{"formula": "tetragonal (P42/nmc) ZrO2 with Al on 12.5% of the cation sites, Ti on 6.25% of the cation sites and compensating vacancies on 3.12% of the O sites", "case": "stress-free, one quasi-random Zr26Al4Ti2O62 cell", "xc": "r²SCAN", "remark": "not checked against measurements", "theoretical bandgap (counting any defect levels) [eV]": 3.66}
{"formula": "wurtzite AlN alloyed with B at 8.33% of cation sites, with B filling contiguous (0001) planes in turn", "case": "stress-free, Al44B4N48 cell, uniform polarization reversal through the layered hexagonal structure", "xc": "HSE06 on r²SCAN+rVV10 geometries", "theoretical bandgap (at the transition state) [eV]": 4.20}
{"formula": "wurtzite polymorph of Al0.67Sc0.33N with P substituting for 8.33 of every 100 anions", "case": "stress-free, one quasi-random Al32Sc16P4N44 cell", "xc": "HSE", "remark": "this method missed its lab check", "theoretical bandgap (counting any defect levels) [eV]": 2.91}
{"formula": "SrTiO3 perovskite (2 Ga_Ti + 1 O vacancy per 4 f.u.)", "case": "lowest arrangement found, stress-free, space group Amm2", "xc": "r²SCAN+rVV10", "remark": "not checked against measurements", "theoretical bandgap [eV]": 3.30}
{"formula": "tetragonal (P42/nmc) HfO2 with Si on 12.5% of the cation sites, with the dopants filling adjacent cation planes in turn, normal to the polar phase's c axis", "case": "stress-free, Hf28Si4O64 cell", "xc": "HSE", "remark": "not checked against measurements; the tetragonal cell is distorted, and is tetragonal only on average", "theoretical bandgap (counting any defect levels) [eV]": 6.26}
{"formula": "Gd-doped layered hexagonal GaN (8.33% of cation sites, layers held flat)", "case": "clamped to the wurtzite phase's (0001) plane at +3% biaxial strain, one quasi-random Ga44Gd4N48 cell", "xc": "r²SCAN", "remark": "the same calculation in HSE06 missed its lab check; 4f levels left out", "theoretical bandgap (counting any defect levels) [eV]": 1.77}
{"formula": "antipolar orthorhombic (Pbca) Hf0.5Zr0.5O2 with Ga on 6.25% of the cation sites and compensating vacancies on 1.56% of the O sites", "case": "clamped to the polar phase's (111) plane at -1% biaxial strain, in its own lowest orientation, one quasi-random Hf15Zr15Ga2O63 cell", "xc": "r²SCAN+rVV10", "remark": "not checked against measurements", "theoretical bandgap (counting any defect levels) [eV]": 4.00}
{"formula": "polar orthorhombic (Pca21) Hf0.5Zr0.5O2 with Y on 6.25% of the cation sites and compensating vacancies on 1.56% of the O sites", "case": "(001) film at -3% biaxial strain, one quasi-random Hf15Zr15Y2O63 cell", "xc": "r²SCAN+rVV10", "remark": "not checked against measurements", "theoretical bandgap (counting any defect levels) [eV]": 3.79}
{"formula": "polar orthorhombic (Pca21) HfO2 with Ce on 6.25% of the cation sites", "case": "clamped to the polar phase's (001) plane at -2% biaxial strain, in its own lowest orientation, one quasi-random Hf30Ce2O64 cell", "xc": "HSE06 on r²SCAN+rVV10 geometries", "remark": "not checked against measurements", "theoretical bandgap (counting any defect levels) [eV]": 4.05}
{"formula": "cubic zinc-blende Ga0.75Sc0.25N with 12.5% of the cations substituted by B", "case": "stress-free, one quasi-random Ga30Sc12B6N48 cell", "xc": "HSE06 on r²SCAN+rVV10 geometries", "remark": "this method missed its lab check", "theoretical bandgap (counting any defect levels) [eV]": 2.92}
{"formula": "tetragonal (P42/nmc) Hf0.5Zr0.5O2 with Yb on 18.8% of the cation sites and compensating vacancies on 4.69% of the O sites", "case": "stress-free, one quasi-random Hf13Zr13Yb6O61 cell", "xc": "HSE", "remark": "not checked against measurements; the tetragonal cell is distorted, and is tetragonal only on average; nearer to cubic than to tetragonal; 4f levels left out", "theoretical bandgap (counting any defect levels) [eV]": 5.55}
{"formula": "polar orthorhombic HfO2 (space group 29) with cation-site Y at 6.25% and compensating O vacancies on 1.56% of the O sublattice", "case": "stress-free, one quasi-random Hf30Y2O63 cell", "xc": "r²SCAN", "remark": "not checked against measurements", "theoretical bandgap (counting any defect levels) [eV]": 3.91}
{"formula": "polar orthorhombic Hf0.5Zr0.5O2 (space group 29) with cation-site Sc at 6.25% and compensating O vacancies on 1.56% of the O sublattice", "case": "(111) film at +3% biaxial strain, one quasi-random Hf15Zr15Sc2O63 cell", "xc": "r²SCAN", "remark": "not checked against measurements", "theoretical bandgap (counting any defect levels) [eV]": 4.04}
{"formula": "tetragonal P42/nmc Hf0.5Zr0.5O2 with Y and Ta substituting 12.5% and 12.5% of the cations, respectively", "case": "stress-free, one quasi-random Hf12Zr12Y4Ta4O64 cell", "xc": "HSE", "remark": "not checked against measurements", "theoretical bandgap (counting any defect levels) [eV]": 5.47}
{"formula": "wurtzite Al0.75Sc0.25N with 16.7% Y on the cation sublattice", "case": "(0001) film at 0% biaxial strain, one quasi-random Al28Sc12Y8N48 cell", "xc": "HSE06 on r²SCAN+rVV10 geometries", "remark": "this method missed its lab check", "theoretical bandgap (counting any defect levels) [eV]": 4.17}
{"formula": "layered hexagonal GaN, held flat", "case": "clamped to the wurtzite phase's (0001) plane at +2% biaxial strain", "xc": "HSE06 on r²SCAN+rVV10 geometries", "remark": "this method missed its lab check", "theoretical bandgap [eV]": 2.95}